{"formula": "the reactant complex of the gas-phase reaction MoO2Br2 + Si(O)(OSiH3)2 → MoO2(OSiBr(OSiH3)2)Br", "case": "singlet; second reactant: a molecular model of a silanone, which is an Si=O; surface modeled: silica", "xc": "ωB97X-D3(BJ)", "molar entropy at 298 K and 1 bar referenced to the isolated reactants [J/(mol K)]": -196.2, "length of the shorter additional bond between the reactants (Mo-O) [Å]": 2.30, "bond order (Mayer) of the shorter extra molybdenum–oxygen bond joining the two reactants": 0.23, "Mo···O separation in the longer of the additional bonds joining the reactants [Å]": 2.35, "Mo–O Mayer bond order (longer extra bond linking the reactants)": 0.21, "sum of Hirshfeld charges on the atoms of the first reactant [e]": 0.20}